First-principles data

Within r2SCAN+SOC, Ba2Cd2Au4ZnHg (C222, #21) (remark: doubtful) is found to have a DOS near EF (about ±0.2 eV) of 0.456 states/eV per atom.